crystal & symmetry & functional & electronic density of states near the Fermi level (within about 0.4 eV) [states/eV per atom] \\
\hline
tetragonal Ba$_{2}$TiNbO$_{6}$ & P4/mmm, tetragonal & GGA-PBE & 0.216 \\